First-principles data

Nb2W3Si3C8 in P3m1, Ga substitutional on Si (site 1 of 3), x_Ga = 8.33% by r2SCAN+D3(BJ) → density of states within about 0.4 eV of the Fermi energy 0.413 states/eV per atom